When an O atom (bonded to 2 In and 2 Zn at 1.99 to 2.17 Å) in non-crystalline In–Ga–Zn oxide with [In]:[Ga]:[Zn] = 2:1:2 (defect-free, melt-quenched sample 2) is calculated with LAK on r²SCAN geometries (remark: such values missed their lab check; a learned potential made the glass), the quadrupole coupling C_Q of ¹⁷O is -2.21 MHz.

When an O atom (bonded to 1 In, 1 Ga and 1 Zn; to 2 In, 1 Ga and 1 Zn without the defect; 3.95 Å from the defect) at interstitial H (charge +1; as a hydroxyl; nearest metals In at 2.6 Å, In at 2.6 Å, Ga at 2.8 Å, Zn at 3.1 Å and In at 3.1 Å) in low-density amorphous structure of InGaZnO<sub>4</sub> at 5.53 grams per cubic centimetre is calculated with HSE06 on r²SCAN geometries (remark: such values missed their lab check; a learned potential made the glass; includes a lasting rearrangement of the glass), the quadrupole coupling C_Q of ¹⁷O is 4.36 MHz.

When an O atom (bonded to 1 In and 2 Ga at 1.83 to 2.17 Å) in non-crystalline In–Ga–Zn oxide with [In]:[Ga]:[Zn] = 2:2:1 (defect-free, melt-quenched sample 8) is calculated with HSE06 on r²SCAN geometries (remark: such values missed their lab check; a learned potential made the glass), the quadrupole coupling C_Q of ¹⁷O is 5.48 MHz.

We ran LAK on r²SCAN geometries on an O atom (bonded to 3 In and 1 Zn; to 3 In without the defect; 3.48 Å from the defect) at interstitial H (charge -1; as a hydroxyl; nearest metals Zn at 2.5 Å, Zn at 2.6 Å, Ga at 2.7 Å, In at 2.8 Å and Ga at 3.0 Å) in amorphous In-Ga-Zn oxide (In:Ga:Zn = 2:1:1) (remark: such values missed their lab check; a learned potential made the glass; the structure isn't a minimum in HSE06; metals trap two of the electrons, and in HSE06 such forms are almost never as stable as charge +1; includes a lasting rearrangement of the glass; the sign means little, as η is near 1) and found that its quadrupole coupling C_Q of ¹⁷O is -3.17 MHz.

We ran HSE06 on r²SCAN geometries on an O atom (bonded to 2 In and 1 Ga; 3.52 Å from the defect) at an O vacancy holding two H (charge 0; as two H on metals; the missing O was bonded to 2 In and 2 Ga; nearest metals Ga at 2.1 Å, In at 2.1 Å, Ga at 2.2 Å, In at 2.5 Å and Ga at 3.3 Å) in In-Ga-O in the amorphous phase (In:Ga at. ratio 3:1) (remark: such values missed their lab check; a learned potential made the glass) and found that its quadrupole coupling C_Q of ¹⁷O is 4.72 MHz.